First-principles data

Crystal  Space group  System  Theory  Remark  Energy of formation [eV]
Al3In4PAs6  R3m, rhombohedral  neutral Al on the As site (Al_As) (site 3 of 6), vs. pure elements, 42 atoms/cell  r2SCAN+D3(BJ)-ATM  doubtful: it includes the strain energy of another functional's geometry  3.0
ZnK2Te2  C2/c, monoclinic  neutral Cu interstitial (Cu_i), vs. pure elements, 30 atoms/cell  vdW-DF-C09  doubtful: it includes the strain energy of another functional's geometry  2.3
Al2GaIn4N7  Cm, monoclinic  neutral Ga on the In site (Ga_In) (site 3 of 4), vs. pure elements, 28 atoms/cell  MS-PBEl  doubtful: it includes the strain energy of another functional's geometry  -1.3
sodium germanate  Cm, monoclinic  neutral Na-site vacancy (V_Na), vs. pure elements, 36 atoms/cell  PBEsol  doubtful: it relaxed to a cell whose proportions differ from the given one's by over 8%  4.5
Heusler AlCo2Nb  -  neutral Al on the Nb site (Al_Nb), vs. pure elements, 32 atoms/cell  HSE06  doubtful: it includes the strain energy of another functional's geometry  0.9
Ta3NbV2C3  Cm  neutral V interstitial, 27-atom cell, from the pure elements  rev-vdW-DF2  doubtful: it includes the strain energy of another functional's geometry  4.0
AlIn2N3  Cm, monoclinic  neutral In-site vacancy (V_In) (site 3 of 4), vs. pure elements, 36 atoms/cell  PBEsol  -  6.2
Ni5AgSe8  I-4m2, tetragonal  neutral Se on the Ni site (Se_Ni) (4-fold site), vs. pure elements, 28 atoms/cell  PET-OMat-S (machine-learned potential)  -  1.3
CuRhTi  I4mm, tetragonal  neutral Ti-site vacancy (V_Ti), vs. pure elements, 27 atoms/cell  MACE-MPA-0 (machine-learned potential)  -  3.2
MgGe2I6  P-1, triclinic  neutral Mg-site vacancy (V_Mg), vs. pure elements, 36 atoms/cell  LDA  doubtful: it includes the strain energy of another functional's geometry  4.5
Zr2Pt3Se10  P-3m1  neutral Pt vacancy (site 2 of 2), 45-atom cell, from the pure elements  vdW-DF2  doubtful: it includes the strain energy of another functional's geometry  2.7
Ga12FeY4  Im-3m, cubic  neutral Ga-site vacancy (V_Ga) (5-fold site), vs. pure elements, 34 atoms/cell  HSE06  doubtful: it includes the strain energy of another functional's geometry  1.4
GaPt6Ba2As  R-3m, rhombohedral  neutral Ba self-interstitial (Ba_i), vs. pure elements, 30 atoms/cell  PBEsol  -  1.3
SnZnAgZr  Pmmm, orthorhombic  neutral Zr on the Zn site (Zr_Zn), vs. pure elements, 32 atoms/cell  r2SCAN+rVV10  -  0.2
Ga4In2N5As  P3, trigonal  neutral In-site vacancy (V_In) (4-fold site), vs. pure elements, 36 atoms/cell  r2SCAN+rVV10  -  6.4
LaNiRhSn2  P4/nmm  neutral Ni vacancy, 30-atom cell, from the pure elements  MACE-MPA-0 (machine-learned potential)  -  0.8
BeInAlSe4  I-4  neutral Be vacancy, 56-atom cell, from the pure elements  r²SCAN  -  3.3
Al5Rh4Ti  P4/mmm, tetragonal  neutral Ti-site vacancy (V_Ti), vs. pure elements, 40 atoms/cell  MACE-MPA-0 (machine-learned potential)  -  2.0
IrPdZnSn  I-4m2  neutral Zn-on-Ir antisite, 32-atom cell, from the pure elements  PBEsol  -  1.1
Au7Sb3  P-1, triclinic  neutral Au on the Sb site (Au_Sb) (10-fold site), 30-atom simulation cell, Au-rich chemical potentials  HSE06  doubtful: it includes the strain energy of another functional's geometry  0.0
ZrTi2CrN4  I4/mmm, tetragonal  neutral Zr-site vacancy (V_Zr), vs. pure elements, 32 atoms/cell  AM05  doubtful: it includes the strain energy of another functional's geometry  4.3
Mo2FeKO8  P-3, trigonal  neutral Fe on the Mo site (Fe_Mo), vs. pure elements, 36 atoms/cell  r2SCAN+rVV10  -  5.5
Al2PAs  P1, triclinic  neutral H interstitial (H_i), vs. pure elements, 32 atoms/cell  PBEsol  doubtful: it relaxed to a cell whose proportions differ from the given one's by over 8%  2.0
Rh4YSr2Sb3  P-4m2, tetragonal  neutral Rh-site vacancy (V_Rh) (site 3 of 3), vs. pure elements, 30 atoms/cell  r2SCAN+SOC  doubtful: it includes the strain energy of another functional's geometry  0.9